With HSE12s, we obtain for Ag4ZnIn2 intermetallic (C2/m) a density of states within about 0.2 eV of the Fermi level of 0.261 states/eV per atom. Calculations on the (10-10) surface of NiZn2Al6 intermetallic (P-62m) (17.9 Å slab) with r²SCAN+rVV10 (remark: doubtful: the k-mesh, or the interpolation on it, may be too coarse) yield a density of states within about 0.2 eV of the Fermi level of 0.285 states/eV per atom. With PBEsol, we obtain for the (11-20) surface of PtNiAgAl3 intermetallic (P3m1) (7.2 Å slab) (remark: doubtful) a density of states within about 0.2 eV of the Fermi level of 0.448 states/eV per atom. With r2SCAN, we obtain for TiW intermetallic (Cmme) a density of states within about 0.2 eV of the Fermi level of 1.262 states/eV per atom and a mean Fermi velocity of 3.094 10⁵ m/s. With r2SCAN, we obtain for the (100) surface of Co2NiAg intermetallic (I4/mmm) (3.6 Å slab) a density of states within about 0.2 eV of the Fermi level of 0.637 states/eV per atom, a spin polarisation near the Fermi level of -42.52 % and a largest spin moment on one atom of 2.122 μB. Calculations on the (001) surface of TiV3 (Cmcm) (4.2 Å film) with HSEsol yield a density of states within about 0.2 eV of the Fermi level of 0.566 states/eV per atom. Calculations on the (001) surface of W4Mo3 intermetallic (C2/m) (15.6 Å slab) with PBEsol yield a density of states within about 0.2 eV of the Fermi level of 0.723 states/eV per atom. With r²SCAN+rVV10, we obtain for SrMg2Zn2 intermetallic (I4/mmm) a density of states within about 0.2 eV of the Fermi level of 0.569 states/eV per atom.